Calculated properties

DFT-PBEsol predicts that AlMoTi2 (P4/mmm) has an electron-phonon resistivity at 300 K of 26.4 micro-ohm cm.
DFT-r2SCAN predicts that ZnIrSr (P-6m2) has an electron-phonon resistivity at 300 K of 7.6 micro-ohm cm.